DFT results

Within HSE06, Ag2Ti2ScIn in I4mm (remark: doubtful: the cell and its end members may not have kept one structure) is found to have a mixing energy relative to InSc3Ag2 and InTi3Ag2 in the P4/mmm structure of 23.05 meV/atom.